- BaCuSi₂P₃ in P2₁/m, carbon-on-phosphorus substitution, site 2e at 0.91 0.25 0.37: DFT-HSE06 acceptor level (0/-1) above E_v 0.03 eV, acceptor level (0/-1) below E_c 1.10 eV
- Tl₂Sn₂S₃ (100) surface in C2/c, top layer S, then TlSn, from the bulk band edges: DFT-HSE06 ionisation energy 4.8 eV
- InAlO3 in P63/mmc, N on O's site, site 4f at 1/3 2/3 0.09: r²SCAN with HSE06 band edges free-to-bound emission linewidth at 300 K (electron capture in charge state 0) 0.64 eV
- monoclinic HfO₂ in P2₁/c, hydrogen interstitial adjacent to a nitrogen-on-oxygen substitution: PBE0 transition level (+2/0) above E_v 1.96 eV, transition level (0/-2) above E_v 4.97 eV